First-principles data

The band of the O-H stretch of hydrogen-bonded OH2 bonded to Mg (one mode per cell) at the reacting site before the step Mg-O-H* + HfCl4 → Mg-O-HfCl3* + HCl (earlier: MgCp2 binds at O-H and loses Cp as CpH, then H2O replaces the grafted group's Cp with OH, releasing CpH) on alpha-cristobalite SiO2 (101) surface carrying 4.9 × 10¹⁴ single silanols/cm² (1.6 nm² cell) was studied in rev-vdW-DF2 (remark: such values missed their lab check in r2SCAN+rVV10; other bonds also changed, which the equation doesn't show), where its harmonic frequency ω equals 3121 cm⁻¹.